Calculated properties

monoclinic HfO2 [P21/c, #14], (V_Hf–H_i) defect complex, charge -3, C1 symmetry, local vibrational mode: the 2nd highest of 2, a bend or wag of H across its bond to O | RPBE at r²SCAN's lattice | harmonic wavenumber ν̃ 1038 cm-1
SiO2 (amorphous, surface OH: 4.1 nm⁻²), band of the wag of CH2 bonded to two C (one mode per cell) at the reacting site after the step O-H* + Si(nPr)Cl3 → O-Si(nPr)Cl2* + HCl, 1.5 nm² cell | PBEsol (remark: such values missed their lab check in r2SCAN+rVV10; one small patch, and a learned potential made the glass; the product may have lower forms) | band position (harmonic approximation) 1303 cm-1
β-Si3N4(0001) surface terminated with 6.0 NH2 and 6.0 NH per nm², band of the rock of CH3 bonded to C (mixed with the C-C stretch of CH2 bonded to C and Si; skeletal bend at Si bonded to C, two Cl and N; the higher in wavenumber of 2 such; one mode per cell) at the reacting site after the step N-H* + Si(nPr)Cl3 → N-Si(nPr)Cl2* + HCl, 1.5 nm² cell | r²SCAN+rVV10 (remark: such values missed their lab check in r2SCAN+rVV10; the product may have lower forms) | band position (harmonic approximation) 1085 cm-1
otherwise hydrogen-terminated Si(110) surface, band of the Si-H stretch of SiH bonded to three Si (3 modes per cell) at the reacting site after the step BH3(g) → BH2* + H* (at two bonded surface atoms (bare Si and bare Si)), 1.3 nm² cell | rev-vdW-DF2 (remark: the product may have lower forms) | intensity-weighted mean harmonic frequency 2082 cm-1
sapphire (Al2O3), (Hf_Al–H_i) defect complex, charge -2, C1 symmetry, local vibrational mode: the highest of 3, an asymmetric Al-H-Hf stretch | r²SCAN | harmonic wavenumber ν̃ 1851 cm-1 | harmonic wavenumber with deuterium substituted for the hydrogen atom of the defect 1322 cm-1